At the r2SCAN meta-GGA level, Rb2SeCl4IBr (I4mm) shows a density of 3.452 g/cm³, a mean distance to the nearest neighbour of 2.760 Å, a lattice constant a of 7.489 Å, a lattice constant c of 10.27 Å, a mean distance from Br to its nearest neighbour of 2.625 Å and a mean distance from I to its nearest neighbour of 2.761 Å.
According to r2SCAN meta-GGA, Cd2 S1 Se3 Te1 Zn3 (Cm) has a formation energy of -0.75 eV/atom.